First-principles data

Crystal, Space group, Case, Method, Result
triclinic AgIBr, No. 2, -, vdW-DF3-opt2, net moment 0.0 μB per atom
orthorhombic AcTe₂Se, No. 63, spin-restricted, r²SCAN+rVV10, energy of formation -1.5 eV per atom
rhombohedral Rb₂BiSe₆, No. 148, -, r²SCAN+rVV10, net moment 0.0 μB per atom
tetragonal Ag₂MgGeSe₄, No. 121, -, r2SCAN, energy of formation -0.5 eV per atom
rhombohedral Mn₂SeS, No. 166, -, HSE06, theoretical band gap 2.5 eV
monoclinic Zn₂SeCl₂, No. 5, -, r²SCAN+rVV10, energy of formation -1.2 eV per atom
orthorhombic K₂Li₃InSe₄, No. 26, temperature: 300, "Boltzmann equation in PET-MAD, on a structure that the potential relaxed and DFT didn't", share of the lattice thermal conductivity that is tunnelling between modes at 300 K by the Boltzmann equation in a learned potential 20 %; share of the heat-carrying phonons' scattering that is by four-phonon collisions at 300 K by the Boltzmann equation in a learned potential 10 %; free path beyond which half of the heat is carried at 300 K by the Boltzmann equation in a learned potential 20.6 nm
Cs12Sn2Sb6O, P-3m1, -, r²SCAN+rVV10, density 4.75 g/cm³; energy above competing phases -3 meV/atom; cohesive energy 2.43 eV/atom
cubic sodium tetrathiovanadate (Na₃VS₄), No. 217, -, "a learned potential, harmonic, on a structure that the potential relaxed and DFT didn't", "lowest optical phonon at Γ (negative if imaginary) by a learned potential 78 cm⁻¹; highest phonon at Γ without the LO shift by a learned potential 446 cm⁻¹; lowest phonon among the waves that double the cell (negative if imaginary) by a learned potential -65 cm⁻¹; most imaginary phonon (negative, or 0 if there is none) by a learned potential -65 cm⁻¹; top of the phonon spectrum by a learned potential 492 cm⁻¹"
rhombohedral Li₁₅Cu₈Sn₆, No. 166, -, r2SCAN, ratio of the second-greatest to the greatest of the three principal plasma energies 1; redness a* less yellowness b* -30
orthorhombic Ra₂PtAu, No. 38, -, PBEsol, logarithmic mean energy of the phonons that couple 6.4 meV; product of λ and the phonons' mean square energy 13 meV²
LiPt2Cu, R-3m, -, "r²SCAN, harmonic", "lowest optical phonon at Γ (negative if imaginary) by r2SCAN 43 cm⁻¹; highest phonon at Γ without the LO shift by r2SCAN 439 cm⁻¹; lowest phonon among the waves that double the cell (negative if imaginary) by r2SCAN 23 cm⁻¹; most imaginary phonon (negative, or 0 if there is none) by r2SCAN 0 cm⁻¹; top of the phonon spectrum by r2SCAN 454 cm⁻¹; mean phonon frequency by r2SCAN 187 cm⁻¹"